KHgCo₂Cl₈ (P1̄) / r2SCAN+U+rVV10 / K 3p orbital occupancy per atom: 6.0 / normalized first moment of the occupied K 3p projected density of states about the VBM: -12.11 eV / Hg 5d orbital occupancy per atom: 10 / normalized first moment of the occupied Hg 5d projected density of states about the VBM: -5.47 eV / Co 3d orbital occupancy per atom: 7.1 / normalized first moment of the occupied Co 3d projected density of states about the VBM: -3.49 eV